Computed values

Calculations on PbSiGe2 (Pmm2) (on the lattice of SnSiGe2) with MACE-MPA-0 (machine-learned potential) yield a B0 of 72 GPa.

Calculations on hexagonal CuCo (P-6m2) with DFT (PBEsol) yield a net spin moment of 0.78 μ_B/atom.